Computed values

According to LAK on r2SCAN geometries, an O atom (neighbours Ga at 1.90 Å (which has 5 O), Zn at 2.03 Å (5 O), In at 2.11 Å (3 O), Ga at 2.30 Å (5 O); 4.08 Å from the defect) at an O vacancy holding one H (charge 0; as H on metal; the missing O was bonded to 2 In, 1 Ga and 1 Zn; nearest metals Zn at 1.6 Å, In at 2.1 Å, In at 2.7 Å, Ga at 3.2 Å and Zn at 3.5 Å) in low-density non-crystalline InGaZnO4 (mass density 5.53 g/cm³) (remark: not checked against measurements; a learned potential made the glass; this form is never the stable one in HSE06) has an isotropic ¹⁷O hyperfine coupling of -28.1 MHz, a principal ¹⁷O hyperfine value (smallest in size) of -16.9 MHz, a principal ¹⁷O hyperfine value (middle in size) of -17.1 MHz and a principal ¹⁷O hyperfine value (largest in size) of -50.3 MHz.